formula  space group  case  theory  result
(010) monoclinic Ag2HgGeSSe3 surface  No. 8  12.4 Å thick  WC  calculated direct band gap 0.682 eV
(11-20) rhombohedral PtAu3 surface  No. 166  8.5 Å thick  EAM (force field)  E_surf 0.73 J m⁻²